Computed values

Compound & Space group & Case & Method & Calculated E$_g$ (direct) [eV] \\
\hline
MgLi2SiTe4 & I-42m & -2% uniaxial strain along [100] & LDA & 1.498 \\
CdCN$_2$ & R-3m & - & MN12-SX & 3.298 \\